Simulation summary

DFT-PBE gives Cd6SSe2Te3 (space group Cm) (-2.25% equibiaxial strain in (001)) a theoretical band gap of 0.2 eV.

PBE0@PBE predicts that ordered In0.25Ga0.75Se0.75S0.25 (space group P3m1) (under +4.5% shear between [11-20] and [0001]) has a theoretical band gap of 1.9 eV.